{"compound": "pristine W(110)", "system": "W atom (in F5W; bonded to 5 F, and to 2 W of the surface) of the adsorbed product of the step WF6 → WF5* + F*, adsorbed at a surface density of 0.88 × 10¹⁴ per cm²", "method": "RPBE ΔSCF on r²SCAN+rVV10 geometries", "remark": "its lab check passed, but had no case like this; the product may have lower forms; less sure for a transition metal in a compound", "W 4f7/2 core-level binding energy relative to EF (calibrated against one experimental peak) [eV]": 32.73, "binding energy offset of the tungsten 4f7/2 photoemission peak from the substrate's own peak [eV]": 1.34}